Calculations on Ge1 N1 Sc2 (P63/mmc, no. 194) with r2SCAN yield a density of 4.77 g/cm³, an energy above competing phases of 97 meV/atom and a states at Fermi level of 0.27 per eV per atom.

With r²SCAN+rVV10, we obtain for Ca1 Se4 Y3 (I4/mmm, no. 139) a density of 5.40 g/cm³, an energy above competing phases of 14 meV/atom, a cohesive energy of 5.36 eV/atom and a states at Fermi level of 0.37 per eV per atom.

Calculations on In8Te (I4/mmm) with r2SCAN yield a density of 7.02 g/cm³, a cohesive energy of 2.39 eV/atom and a states at Fermi level of 0.46 per eV per atom.

With r2SCAN, we obtain for Ba3DyRuIrO9 (P63mc) a density of 7.71 g/cm³ and an energy above competing phases of 2 meV/atom.

With r²SCAN+rVV10, we obtain for α-AgSbS2 (C2/c, no. 15) a density of 5.25 g/cm³, an energy above competing phases of -4 meV/atom and a cohesive energy of 3.29 eV/atom. In the lab, it shows a density of 5.2 g/cm³ (miargyrite).

Calculations on C4 La1 N8 Rb1 Si1 (I-4, no. 82) with r²SCAN+rVV10 yield a density of 2.86 g/cm³, an energy above competing phases of 34 meV/atom and a cohesive energy of 5.91 eV/atom.

Calculations on B2 C2 Mg1 (Pnnm, no. 58) with r2SCAN yield a density of 2.53 g/cm³, an energy above competing phases of -113 meV/atom and a cohesive energy of 6.09 eV/atom.

Calculations on Ag1 Ho2 O4 (Cmce, no. 64) with r2SCAN yield a density of 8.89 g/cm³ and an energy above competing phases of 17 meV/atom.

Calculations on C2 Si1 Zr4 (Cmcm, no. 63) with r2SCAN yield a density of 6.11 g/cm³, an energy above competing phases of 58 meV/atom, a cohesive energy of 6.98 eV/atom and a states at Fermi level of 0.44 per eV per atom.

With r2SCAN, we obtain for Ag1 Te4 Y5 (I4/m, no. 87) a density of 6.10 g/cm³, an energy above competing phases of 17 meV/atom, a cohesive energy of 4.55 eV/atom and a states at Fermi level of 0.33 per eV per atom.

With r²SCAN+rVV10, we obtain for ordered ZnSe0.2S0.8 (I-4m2, no. 119) a density of 4.44 g/cm³, an energy above competing phases of 6 meV/atom and a cohesive energy of 3.27 eV/atom.

Calculations on In1 Na6 Tl3 (P21/m, no. 11) with r2SCAN yield a density of 5.16 g/cm³, an energy above competing phases of 32 meV/atom, a cohesive energy of 1.65 eV/atom and a states at Fermi level of 0.40 per eV per atom.

With r²SCAN+rVV10, we obtain for Ge2Sb2S5 (P-3m1) a density of 4.44 g/cm³, an energy above competing phases of 141 meV/atom, a cohesive energy of 3.42 eV/atom and a states at Fermi level of 0.12 per eV per atom.

With r2SCAN, we obtain for Mg3CdSe4 (P-43m) a density of 3.87 g/cm³, an energy above competing phases of 5 meV/atom and a cohesive energy of 3.33 eV/atom.

With r2SCAN, we obtain for In2 Sn1 Sr1 Zn1 (I4mm, no. 107) a density of 6.26 g/cm³, an energy above competing phases of 10 meV/atom, a cohesive energy of 2.67 eV/atom and a states at Fermi level of 0.21 per eV per atom.

With r2SCAN, we obtain for LaCuTe2 (P3m1) a density of 6.17 g/cm³, an energy above competing phases of 84 meV/atom and a cohesive energy of 4.23 eV/atom.